Computed values

Tl2BaSnTe4 (No. 121) by hybrid DFT (HSE06) → calculated minimum direct energy gap 1.00 eV, calculated fundamental gap including spin–orbit effects 0.70 eV